Calculated properties

pristine Ru(0001), reaction Ru(EtCp)2 → C14H17Ru* + H* (by C-H scission; Ru(EtCp)2 = bis(ethylcyclopentadienyl)ruthenium) at a full inhibitor layer of (dimethylamino)dimethyl(3,3,3-trifluoropropyl)silane (bound by SiMe2(C2H4CF3)(NMe2) → SiC7H15NF3* + ½ H2; 1.9 per nm²), less one molecule per cell,, 1.57 nm² supercell by optB88-vdW//r2SCAN+rVV10 (remark: not checked against measurements) -> reaction energy (from the separated reactants to the adsorbed products) -1.26 eV
pristine Mo(110), reaction C2H5* + H2 → C2H6 + H* at a full inhibitor layer of iodoethane (bound by EtI → C2H5* + I*; 2.6 per nm²), 1.54 nm² supercell by r2SCAN+rVV10 (remark: this method missed its lab check on layers' densities and losses) -> reaction energy (from the separated reactants to the adsorbed products) -0.83 eV, reaction energy (from the separated reactants to the separated products) -0.51 eV, desorption energy of the gaseous product 0.32 eV
(110) face of silicon in which every outermost atom carries one hydrogen atom, reaction Si-H* + RuO4 → Si-(RuO4·H)*, 1.25 nm² supercell by optB88-vdW//r2SCAN+rVV10 (remark: not checked against measurements) -> reaction energy (from the separated reactants to the adsorbed products) -2.66 eV
pristine W(110), reaction Si2Cl6 → Si2Cl5* + Cl* at a full inhibitor layer of butanethiol (bound by BuSH → C4H9S* + ½ H2; 6.1 per nm²), less one molecule per cell,, 1.48 nm² supercell by r2SCAN+rVV10 (remark: not checked against measurements; other bonds change too; the inhibitors move aside, over an unknown barrier; the reference layer relaxed to a lower form) -> reaction energy (from the separated reactants to the adsorbed products) -0.55 eV